NiSiZr (space group No. 129), platinum on the nickel site (PtNi), sublattice concentration 1/8
functional: r2SCAN
electronic DOS in a window of about ±0.4 eV centered on the Fermi energy: 0.556 states/eV per atom